r²SCAN+rVV10 run on orthorhombic VMnCs2Se4 (Fddd) finished: m_e*[100] = 0.99 mₑ, effective mass of electrons along the crystallographic c axis = 25 mₑ